Computed values

| compound | case | method | remark | result |
|---|---|---|---|---|
| bare Ru(0001) | reaction Ru(tmm)(CO)3 → Ru(tmm)(CO)2* + CO* (Ru(tmm)(CO)3 = tricarbonyl(trimethylenemethane)ruthenium) at a full inhibitor layer of C6H6 (bound by C6H6 → C6H6*; 2.5 per nm²), less one molecule per cell,, 1.57 nm² cell, gas at 10 Pa | transition-state theory on rev-vdW-DF2//r2SCAN+rVV10 | not checked against measurements; with estimated vibrations | Arrhenius activation energy of the reaction from the adsorbed state at 250 °C 0.12 eV; base-10 logarithm of the unimolecular rate constant from the adsorbed state in s⁻¹ at 250 °C 12.0; log10 of the reverse rate constant in s⁻¹ at 250 °C 8.6; log₁₀ of the forward reaction rate per surface site (s⁻¹) at 250 °C, back reaction ignored 4.2 |
| a-Si3N4 with 4.3 NH2/nm² and 4.3 NH/nm² | reaction N-H* + HfCp(NMe2)3 → N-Hf(C5H5)(NMe2)2* + HNMe2 (HfCp(NMe2)3 = (cyclopentadienyl)tris(dimethylamido)hafnium) at a full inhibitor layer of benzotriazole (bound by benzotriazole + NH2* → C6H4N3* + NH3; 3.4 per nm²), less one molecule per cell,, 1.16 nm² supercell, gas pressure 10 Pa | transition-state theory on rev-vdW-DF2//r2SCAN+rVV10 | not checked against measurements; its edge-sharing tetrahedra may be unusually reactive; one patch of a glass that a learned potential made; the slab has a lower form; with estimated vibrations | Arrhenius activation energy of the reaction from the adsorbed state at 250 °C 1.78 eV; base-10 logarithm of the unimolecular rate constant from the adsorbed state in s⁻¹ at 250 °C -8.1; log10 of the reverse rate constant in s⁻¹ at 250 °C 10.6; base-10 logarithm of the reactive sticking coefficient, 250 °C -20.5 |
| non-crystalline SiO2 with 4.1 surface OH groups per square nanometer | reaction O-H* + SiMe3(NHSiMe3) → O-SiMe3* + SiMe3(NH2) (SiMe3(NHSiMe3) = hexamethyldisilazane), 1.45 nm² supercell, gas pressure 10 Pa | transition-state theory on ωB97M-V//r2SCAN+rVV10 | r2SCAN+rVV10 missed its lab check on sticking probabilities; one patch of a glass that a learned potential made; the reference surface relaxed to a lower form; the slab has a lower form | Arrhenius activation energy of the reaction from the adsorbed state at 250 °C 0.56 eV; base-10 logarithm of the unimolecular rate constant from the adsorbed state in s⁻¹ at 250 °C 6.0; log10 of the reverse rate constant in s⁻¹ at 250 °C 2.8; base-10 logarithm of the reactive sticking coefficient, 250 °C -3.2 |
| clean TiN(100) surface | reaction Ru(chd)(CO)3 → Ru(chd)(CO)2* + CO* (Ru(chd)(CO)3 = tricarbonyl(1,3-cyclohexadiene)ruthenium) at a full inhibitor layer of pyridine (bound by pyridine → C5H4N* + ½ H2; 4.5 per nm²), less one molecule per cell,, 1.78 nm² supercell, gas pressure 10 Pa | transition-state theory on rev-vdW-DF2//r2SCAN+rVV10 | not checked against measurements; with estimated vibrations | Arrhenius activation energy of the reaction from the adsorbed state at 250 °C 1.58 eV; base-10 logarithm of the unimolecular rate constant from the adsorbed state in s⁻¹ at 250 °C -3.9; log10 of the reverse rate constant in s⁻¹ at 250 °C 2.8; log₁₀ of the forward reaction rate per surface site (s⁻¹) at 250 °C, back reaction ignored -15.7 |
| non-crystalline Al2O3 with 7.2 surface OH groups per square nanometer | reaction O-H* + Mo(NtBu)2(NMe2)2 → O-Mo(NtBu)2(NMe2)* + HNMe2 (Mo(NtBu)2(NMe2)2 = bis(tert-butylimido)bis(dimethylamido)molybdenum) at a full inhibitor layer of acetylacetone (enol) (bound by Hacac + OH* → C5H7O2* + H2O; 3.6 per nm²), 1.11 nm² supercell, gas pressure 10 Pa | transition-state theory on r2SCAN+rVV10 | not checked against measurements; a surface atom is drawn up, over an unknown barrier; an unconfirmed saddle; crowded by its periodic images; one patch of a glass that a learned potential made; the slab has a lower form; with estimated vibrations | Arrhenius activation energy of the reaction from the adsorbed state at 250 °C 1.50 eV; base-10 logarithm of the Arrhenius A factor for reaction from the adsorbed precursor state in s⁻¹ at 250 °C 10.1; base-10 logarithm of the unimolecular rate constant from the adsorbed state in s⁻¹ at 250 °C -4.4 |
| amorphous HfO2 with 6.7 OH per nm² | reaction O-H* + MoO2Cl2 → O-MoO2Cl* + HCl at a full inhibitor layer of aniline (bound by aniline + OH* → C6H6N* + H2O; 4.2 per nm²), 1.19 nm² cell, gas at 10 Pa | transition-state theory on HSE06-D3(BJ)//r2SCAN+rVV10 | not checked against measurements; an unconfirmed saddle; one patch of a glass that a learned potential made; with estimated vibrations | Arrhenius activation energy of the reaction from the adsorbed state at 400 °C 0.69 eV; base-10 logarithm of the unimolecular rate constant from the adsorbed state in s⁻¹ at 400 °C 5.5; base-10 logarithm of the reactive sticking coefficient, 400 °C -7.7 |
| bare tungsten(110) | reaction HfCp(NMe2)3 → C11H22HfN3* + H* (by C-H scission; HfCp(NMe2)3 = (cyclopentadienyl)tris(dimethylamido)hafnium) at a full inhibitor layer of benzenethiol (bound by PhSH → C6H5* + S* + ½ H2; 2.0 per nm²), less one molecule per cell,, 1.48 nm² supercell, gas pressure 10 Pa | transition-state theory on rev-vdW-DF2//r2SCAN+rVV10 | not checked against measurements; with estimated vibrations | Arrhenius activation energy of the reaction from the adsorbed state at 250 °C 0.64 eV; base-10 logarithm of the unimolecular rate constant from the adsorbed state in s⁻¹ at 250 °C 6.9; log10 of the reverse rate constant in s⁻¹ at 250 °C 5.1; base-10 logarithm of the reactive sticking coefficient, 250 °C -2.5 |